Computed values

We ran r²SCAN on a Zn atom (neighbours O at 1.88, 1.91, 2.08 and 2.39 Å; nearest metal Zn at 3.08 Å; 2.67 Å from the defect) at interstitial H (charge +1; as a hydroxyl; nearest metals Zn at 2.6 Å, Ga at 2.6 Å, Zn at 2.7 Å, In at 2.8 Å and In at 3.2 Å) in amorphous InGaZnO<sub>4</sub> generated with a cooling rate of 3 K/ps (remark: not checked against measurements; a learned potential made the glass; includes a lasting rearrangement of the glass; without the cell's charged background, about 0.2 eV higher per unit of positive charge; with the core hole its sign may differ) and found that its Zn 1s binding energy shift in the initial-state approximation, relative to the Zn mean in the pristine film is 0.74 eV and its initial-state chemical shift of the Zn 1s XPS binding energy from the same atom's defect-free value is 0.46 eV.